Simulation summary

When monoclinic Ge₃TiO₈ (No. 12) is calculated with r2SCAN, the E_f is -2.22 eV per atom.

When orthorhombic ordered Hf₀.₅Zr₀.₅Sn₀.₅Si₀.₅S₄ (No. 47) is calculated with MACE-MPA-0 (machine-learned potential), the E_f is -0.78 eV per atom.

We ran PET-OMat-S (machine-learned potential) on triclinic ordered GeS₀.₅Se₀.₅ (No. 1) (remark: doubtful: it includes the strain energy of another functional's geometry) and found that its E_f is -0.23 eV per atom.

We ran PBEsol on orthorhombic SrNiOTe (No. 63) and found that its E_f is -1.15 eV per atom.

When orthorhombic ordered SrZr₀.₅Ti₀.₅O₃ (No. 38) (started as Amm2) is calculated with r2SCAN, the E_f is -3.49 eV per atom.

We ran PBEsol on NaInO2 (R-3m) and found that its E_f is -1.47 eV per atom.

When cubic NaAgO (sodium silver oxide) (No. 216) is calculated with SevenNet-0 (machine-learned potential), the E_f is -0.55 eV per atom.

When YSc2Ga2N5 (R3m) is calculated with PBE (remark: doubtful: it includes the strain energy of another functional's geometry), the E_f is -1.26 eV per atom.

We ran revPBE on tetragonal Co₆ZnGeC₂ (No. 123) (remark: doubtful: it includes the strain energy of another functional's geometry) and found that its E_f is 0.06 eV per atom.

When GdNiP (P63/mmc) is calculated with PBE+U, the E_f is -1.19 eV per atom.

We ran PBEsol on trigonal TaW₃CN₃ (No. 156) and found that its E_f is -0.50 eV per atom.

When Sr2LaTaP4 (C2/m) is calculated with PBE, the E_f is -1.03 eV per atom.

When cubic PtCoSi (platinum cobalt silicide) (No. 216) is calculated with r2SCAN (remark: doubtful: it includes the strain energy of another functional's geometry), the E_f is -0.04 eV per atom.

When trigonal GeZn₂O₃ (No. 156) is calculated with MACE-MPA-0 (machine-learned potential), the E_f is -1.31 eV per atom.

We ran PET-OMAD-S (machine-learned potential) on orthorhombic ordered Zr₀.₅Ti₀.₅WSi₂ (No. 25) and found that its E_f is -0.33 eV per atom.

We ran PET-OMAD-S (machine-learned potential) on GaSn (P63/mmc) and found that its E_f is 0.05 eV per atom.